Task: estimate the r2SCAN with a full core hole result for an O atom (neighbours Ga at 1.86 Å (which has 4 O), Zn at 1.95 Å (4 O), In at 2.13 Å (6 O); 1.99 Å from the defect) at an O vacancy (charge +2; the missing O was bonded to 2 Ga and 1 Zn; nearest metals Ga at 2.1 Å, Zn at 2.2 Å, Ga at 2.6 Å, Zn at 3.0 Å and In at 3.2 Å) in a-InGaZnO4 (remark: such values missed their lab check; a learned potential made the glass).
Answer: O K-edge XANES onset shift (same atom, with defect minus without) 0.48 eV and O K-edge XAS centroid shift vs. the same atom in the defect-free structure -0.06 eV